PBEsol+D3(BJ) predicts that SrAgAuAl$_{3}$ (P6$_{3}$/mmc) (remark: doubtful: it includes the strain energy of another functional's geometry) has an energy of mixing from SrAg2Al3 and SrAu2Al3 in the P6/mmm structure of -1.48 meV/atom.